Calculated properties

HSE06 run on PbBiO2F (space group P21/m), (010) surface, 7.7 Å film finished: theoretical band gap Eg = 4.00 eV
HSE06 run on Ti₂CuH₂ (space group I4/mmm) finished: theoretical band gap Eg = 0.00 eV
PBEsol run on ordered HgS₀.₇₅Te₀.₁₂₅Se₀.₁₂₅ (space group Cm) finished: theoretical band gap Eg = 0.00 eV
HSE06 run on ordered Sc₀.₆Ga₀.₄N (space group Immm), (010) surface, 8.9 Å film finished: theoretical band gap Eg = 2.01 eV
HSE06 run on ScIrGa (space group Pnma) finished: theoretical band gap Eg = 0.00 eV
r2SCAN+rVV10 run on Co₂AgAl (space group P-6m2) finished: theoretical band gap Eg = 0.00 eV
PBEsol run on CdSnBi2 (space group I-42d) finished: theoretical band gap Eg = 0.00 eV
HSE06 run on Nb₂WMo₆ (space group C2/m), (100) surface, 6.1 Å film finished: theoretical band gap Eg = 0.00 eV